First-principles data

formula; symmetry; functional; result
I5 Mn1 Sr1 Tl1; C2/c; r²SCAN+U+rVV10; "shortest Mn–I bond length 2.71 Å; shortest Sr–I bond length 3.15 Å; shortest Tl–I bond length 3.41 Å"
Mn3 O16 Te2 Ti3; Cm; r²SCAN+U; "average partial charge on manganese by Bader partitioning 1.75 e; average partial charge on titanium by Bader partitioning 2.37 e; average partial charge on tellurium by Bader partitioning 3.43 e; average partial charge on oxygen by Bader partitioning -1.20 e"